formula, space group, system, method, magnetic moment of V (on the site nearest the fault plane) [μB], magnetic moment of V (far from the fault) [μB]
Cu, Fm-3m, V on Cu's site at the extrinsic stacking fault on (111), r2SCAN, 2.00, 2.00
TiN, Fm-3m, V on Ti's site at the top of the slip by 1/2[1-10] on (110), r2SCAN, 1.19, 1.53